DFT results

formula	space group	functional	remark	formation energy from the elements [eV atom⁻¹]	experiment
LaAlO3	P3m1	rSCAN	doubtful: it includes the strain energy of another functional's geometry	-3.05	LaAlO3 (perovskite, R-3c): formation enthalpy = -1801.6 kJ/mol, or -3.7345 eV/atom (298 K)